ωB97M-V//r2SCAN+rVV10 gives the reaction O-H* + B2H6 → O-BH2* + BH3* + H2 (with further changes of bonds) on amorphous SiO2 surface with an OH density of 4.1 nm⁻² (1.45 nm² cell) (remark: not checked against measurements; one patch of a glass that a learned potential made; other bonds change too; the slab has a lower form) a ΔE_rxn (separated reactants → adsorbed products) of -0.11 eV, a reaction energy to the fully separated products, referenced to the separated reactants of -0.04 eV and a desorption energy of the gaseous by-product of 0.07 eV.

DFT-HSE06 predicts that Ga on Si's site next to interstitial C in diamond cubic Si [Fd-3m] (charge 0, spin 1/2, about C2v symmetry, nucleus: Si with 4 Si at 2.34 to 2.36 Å, 5.25 Å from the atom with the most spin, mean of 4 alike) (remark: the isotropic part lacks core polarization) has a ²⁹Si HFC A_xx (principal value of smallest magnitude) of -10.5 MHz, a median-magnitude eigenvalue of A(²⁹Si) of -10.9 MHz and a ²⁹Si HF tensor principal value A_ii (largest in magnitude) of -15.0 MHz.

DD-r2SCAN predicts that Fe on Hf's site in monoclinic HfO2 [P21/c] (net spin 5 μB at charge -1 and 4 μB at charge -2) has a charge-state transition level (-1/-2) referenced to the VBM of 4.12 eV and a charge-state transition level (-1/-2) under the CBM of 2.46 eV.

r2SCAN ΔSCF gives a Zn atom (neighbours O at 1.98, 2.03, 2.04 and 2.14 Å; H at 1.71 Å; nearest metal Ga at 2.84 Å; 1.71 Å from the defect) at interstitial H (charge -1; as H on metal; nearest metals Zn at 1.7 Å, Ga at 1.8 Å, Zn at 2.7 Å, Ga at 2.9 Å and Zn at 3.0 Å) in amorphous form of InGaZnO4 (remark: not checked against measurements; a learned potential made the glass; usually not the lowest form at this charge; without the cell's charged background, about 0.2 eV higher per unit of positive charge) a zinc 2p core-level binding energy minus its mean value in the film without defects of -0.13 eV.

B2GP-PLYP-D3(BJ)//ωB97X-D3(BJ) predicts that gaseous GaFCl2 (name: dichlorofluorogallium) has a first vertical ionization energy of 12.24 eV.

PBE0-D4//rev-vdW-DF2 gives solid C12H32GeN4 (SMILES CC(C)[NH][Ge]([NH]C(C)C)([NH]C(C)C)[NH]C(C)C) (molecular crystal, space group C2, 1 formula unit per primitive cell, hypothetical packing copied from the Si analogue) (remark: the same calculation in rev-vdW-DF2 missed its lab check on differences between like compounds) a sublimation energy at 0 K without ZPE of 118.6 kJ/mol, a ΔH_subl at 298 K (est., static energy less 2RT) of 113.7 kJ/mol and a static sublimation energy (D4 dispersion term only) of 114.6 kJ/mol.

r2SCAN+rVV10 predicts that HF-covered InP(110) (0.7 HF/nm², initially bare) (1.47 nm² cell) has a mean Bader charge of added H bonded to 1 P of -0.48 e and a r(H-P), average bond length for added H atoms bonded to 1 P of 1.416 Å.

optB88-vdW//PBE0-D3(BJ) gives the gas-phase reaction Co(iPr-amd)2 → Co(iPr-amd)(CH3) + CH3CH(CH3)NCNCH(CH3)CH3 (iPr-amd: N,N'-diisopropylacetamidinate) (remark: the same calculation in ωB97M-V missed its lab check on main-group barriers; the saddle lies below the separated products; a bond opens before this saddle, over an unknown barrier) a ΔH‡ at 298 K for one step of 200.7 kJ/mol.

B3LYP-D4/C-PCM gives the fourth transition state in the aqueous cleavage of the Si-N bond of Si(NH2)(OH)2-NHSiH3 (a cluster model of silicon nitride) by water (3 further explicit waters, in pure water, associative path; at this point: Si-N breaks) a Si-N bond distance (bond to the leaving group) of 2.359 Å and an imag. freq. (abs. value) of 156 cm-1.

r2SCAN+rVV10 predicts that a single Rh adatom at a B step (with a triangular microfacet), with Cu in every second site of its edge, of Rh(111) (remark: the adatom is metastable, as it's lower once it enters or rearranges the surface; the slab's magnetism may be an artefact; the added element's arrangement is assumed) has a ΔE(terrace → step foot) of -0.856 eV.

a collision-limit estimate on ωB97M-V//PBE0-D3(BJ) predicts that the gas-phase reaction WF5Cl → WF5 + Cl (remark: not checked against measurements) has a common logarithm of an upper bound on the high-pressure-limit rate constant in s⁻¹ at 200 °C of -15.6, a common logarithm of an upper bound on the high-pressure-limit rate constant in s⁻¹ at 300 °C of -9.8 and a common logarithm of an upper bound on the high-pressure-limit rate constant in s⁻¹ at 400 °C of -5.7.

r2SCAN+rVV10 predicts that a free-standing (101) film of 5 cation layers cut from tetragonal (P42/nmc) ZrO2 (indexed on a 3.6 × 3.6 × 5.2 Å cell, with 1 H2O taken up on each face per 45 Å² cell) (remark: the same calculation in HSE06 missed its lab check; sensitive to the arrangement of H; the k-mesh can miss a band edge) has an IP (bulk VBM, average of both sides) of 7.21 eV.

harmonic transition-state theory on rev-vdW-DF2 gives MoOCl4(a) → MoOCl3(a) + Cl(a) on the Mo(110) surface with a preadsorbed chlorine density of 8.0 atoms/nm² (1.12 nm² cell) (remark: this method missed its lab check on clean surfaces' barriers; the layer rearranges into a higher form than its reference, and a lower one may exist; an adsorbed state may be short-lived; only an estimate, as no saddle converged; may be too fast, as any rise to the separated fragments isn't counted) a log₁₀ of the forward rate constant k_f (s⁻¹) at 200 °C of 11.7, a log₁₀ of the forward rate constant k_f (s⁻¹) at 300 °C of 12.2 and a log₁₀ of the forward rate constant k_f (s⁻¹) at 400 °C of 12.5.

PBE0-D3(BJ)/SMD//B3LYP-D4 predicts that Si nitride Si-N scission by HF (Si(NH2)2F-NHSiH3 cluster, aqueous phase) (4 further explicit waters, etchant at 1 mol/L, associative path) (remark: this method missed its lab check; in ωB97M-V/SMD it lies below a neighboring minimum, so is no barrier from that side) has a Gibbs free energy of the fourth transition state (H transfer) relative to the separated reactants at 25 °C of -43.1 kJ/mol.

ωB97M-V//ωB97X-D3(BJ) predicts that the gas-phase dissociation RhMeCl2⁻ → RhMeCl + Cl⁻ (remark: not checked against measurements) has a ΔE_diss(0 K) of 2.68 eV.

DFT-r2SCAN gives an O atom (bonded to 1 In and 3 Zn; 3.52 Å from the defect) at an O vacancy holding one H (charge -1; as H on metal; the missing O was bonded to 1 In and 3 Zn; nearest metals Zn at 1.5 Å, Zn at 2.0 Å, Zn at 2.1 Å, In at 2.1 Å and In at 3.5 Å) in amorphous In-Zn oxide (In:Zn = 1:3) (remark: not checked against measurements; a learned potential made the glass; it may ionize in a larger cell; metals trap two of the electrons, and in HSE06 such forms are almost never as stable as charge +1; without the cell's charged background, about 0.2 eV higher per unit of positive charge; with the core hole its sign may differ) an O 1s binding energy shift without final-state effects, relative to the O average in the defect-free film of -0.14 eV and an initial-state O 1s core-level binding energy shift relative to the same atom in the defect-free structure of -0.05 eV.